{"compound": "stishovite (SiO2)", "system": "(001) surface, d_slab = 5.3 Å", "experiment": "SiO2 (amorphous): ionisation energy = 9.4 eV", "method": "DFT-r2SCAN", "ionization energy [eV]": 8.3}
{"compound": "pyrite-type CdSe2", "method": "PBE0@PBE", "calculated band gap [eV]": 2.2}
{"compound": "BiSbI6", "space_group": "P312", "system": "isolated sheet, 3-layer", "method": "PBE+D3(BJ)", "calculated band gap [eV]": 2.0}
{"compound": "In4NP3 (11-20)", "space_group": "R3m", "system": "d_slab = 8.1 Å", "method": "DFT-PBEsol", "electron affinity [eV]": 4.4}
{"compound": "1T-HfS2", "space_group": "P-3m1", "system": "isolated sheet, layer number N = 1", "method": "DFT-r2SCAN", "electron affinity [eV]": 5.1}
{"compound": "delta-NbNi3 (100)", "system": "d_slab = 8.4 Å", "method": "r²SCAN+rVV10", "calculated band gap [eV]": 0.0}
{"compound": "ordered Ta0.4Nb0.6N", "space_group": "P-6m2", "system": "point defect Mo_Ta, 1 of 8 replaced", "method": "DFT-r2SCAN", "substitution energy [eV]": 1.4}
{"compound": "ordered K0.8Na0.2Cl", "space_group": "R-3m", "method": "DFT-PBE", "lattice constant a [Å]": 4.406, "lattice constant c [Å]": 54.32, "density [g/cm³]": 1.946, "mean distance to the nearest neighbour [Å]": 3.104, "shortest distance between two atoms [Å]": 2.965}
{"compound": "ordered In0.5Ga0.5BN2", "space_group": "I-4", "system": "neutral point defect In_B (site 2 of 2), 32-atom simulation cell, with respect to the elemental phases", "method": "WC", "remark": "doubtful: it includes the strain energy of another functional's geometry", "formation energy [eV]": 6.2}
{"compound": "ScGeSbTe4", "space_group": "R3m", "system": "isolated sheet, layer number N = 1", "method": "rev-vdW-DF2", "mean distance to the nearest neighbour [Å]": 2.929, "height between the outermost atoms [Å]": 10.65, "lattice constant a [Å]": 4.184}
{"compound": "MnFeCo5Pd", "space_group": "P4/mmm", "method": "DFT-PBEsol", "magnetic moment [μB per atom]": 1.3}
{"compound": "Ti2WSi6", "system": "(100)-oriented slab, thickness ≈ 8 Å, indexed as {001} in the underlying tetragonal cell", "method": "DFT-r2SCAN", "density of states within about 0.2 eV of the Fermi level [states/eV per atom]": 0.443}
{"compound": "ordered MgI0.75Br1.25", "system": "point defect S_I (site 2 of 3) in a sheet, x_S = 11.1%", "method": "DFT (LDA)", "height between the outermost atoms [Å]": 3.579, "mean distance from the doped site to its 3 nearest neighbours [Å]": 2.448, "change in area per atom [%]": -0.414}
{"compound": "TiCrC2", "space_group": "R-3m", "system": "(11-20) surface, 5.9 Å film", "method": "PET-OMat-S (machine-learned potential)", "surface energy [J/m²]": 2.5}
{"compound": "Ga6P3SbAs2", "space_group": "C2", "method": "DFT-r2SCAN", "bulk modulus [GPa]": 75}
{"compound": "TiPdSi2", "space_group": "P21/m", "method": "PET-OMat-S (machine-learned potential)", "lowest optical phonon at the zone centre (negative if imaginary) [cm⁻¹]": 81.89}
{"compound": "Zn2SSe", "space_group": "P63mc", "system": "(10-10) surface, 3.4 Å film", "method": "DFT-PBE", "surface energy [J/m²]": 0.2}
{"compound": "MoSTe", "space_group": "R3m", "system": "isolated sheet, 3-layer", "method": "DFT-r2SCAN", "remark": "doubtful", "work function [eV]": 3.4}
{"compound": "ordered Hf0.25Ti0.25Zr0.5O2", "space_group": "C222", "system": "neutral point defect Ti_i, 36-atom simulation cell, with respect to the elemental phases", "method": "MACE-MPA-0 (machine-learned potential)", "formation energy [eV]": 0.3}
{"compound": "delta-MoN", "space_group": "P63mc", "method": "DFT-PBEsol", "density of states within about 0.4 eV of the Fermi level [states/eV per atom]": 0.403}
{"compound": "YCl", "space_group": "R-3m", "system": "sheet, 1 layer", "method": "DFT (LDA)", "work function [eV]": 4.9}
{"compound": "B1 ScSe", "method": "DFT-PBEsol", "density of states within about 0.2 eV of the Fermi level [states/eV per atom]": 0.624, "mean Fermi velocity [10⁵ m/s]": 6.417}
{"compound": "Ag2In3", "space_group": "P-3m1", "method": "DFT-PBEsol", "volume [Å³ per atom]": 22}
{"compound": "Ni2In3", "space_group": "P-3m1", "system": "neutral In vacancy (11-fold site), 30-atom cell, Ni-rich", "method": "DFT (LDA)", "remark": "doubtful", "formation energy [eV]": 1.4}